According to r²SCAN+rVV10, initially bare m-WO$_3$(001) after substitution of 5.5 O/nm² by 2 Cl per O removed (1.08 nm² cell) (remark: a rebuilt layer, which a real surface needn't reach) has a q_W from Bader analysis before modification, averaged over surface W that will bond to 1 added Cl of 3.12 e, a ⟨q$_{Bader}$⟩ after modification, surface W coordinated by 1 added Cl of 3.03 e, a mean W–O back-bond length before modification, for back bonds that stay intact, surface W bonded to 1 of the added Cl of 1.934 Å and a mean bond distance from surface W carrying 1 added Cl to its back-bonded O neighbours, intact bonds, after modification of 1.904 Å.
According to r²SCAN+rVV10, Cl-capped Ge(111) (Cl:Ge = 1:1 in the top layer) carrying 14.4 adsorbed O per nm² (1.25 nm² cell) (remark: a rebuilt layer, which a real surface needn't reach) has a mean Bader charge before the modification, lifted surface Ge bonded to 2 O of the added atoms of 0.52 e and a mean Bader charge on the modified surface, lifted Ge bonded to 2 added O of 2.22 e.
According to r²SCAN+rVV10, GaN(0001) with 75% of the surface Ga atoms terminated by NH$_2$ and 25% by NH$_3$, after replacement of 8.6 NH$_2$/nm² with Cl (1.05 nm² cell) (remark: the polar slab has an unscreened field) has a q_Ga from Bader analysis before modification, averaged over surface Ga that will bond to 1 added Cl of 1.68 e, a ⟨q$_{Bader}$⟩ after modification, surface Ga coordinated by 1 added Cl of 1.66 e, a mean Ga–N back-bond length before modification, for back bonds that stay intact, surface Ga bonded to 1 of the added Cl of 1.943 Å and a mean bond distance from surface Ga carrying 1 added Cl to its back-bonded N neighbours, intact bonds, after modification of 1.945 Å.
At the r²SCAN+rVV10 level, initially bare rutile GeO2(110), after adsorbing 2.8 HCl per nm² (1.07 nm² cell) (remark: sensitive to the slab's thickness) shows a q_Ge from Bader analysis before modification, averaged over surface Ge that will bond to 1 added Cl of 2.53 e, a ⟨q$_{Bader}$⟩ after modification, surface Ge coordinated by 1 added Cl of 2.47 e, a mean Ge–O back-bond length before modification, for back bonds that stay intact, surface Ge bonded to 1 of the added Cl of 1.852 Å and a mean bond distance from surface Ge carrying 1 added Cl to its back-bonded O neighbours, intact bonds, after modification of 1.921 Å.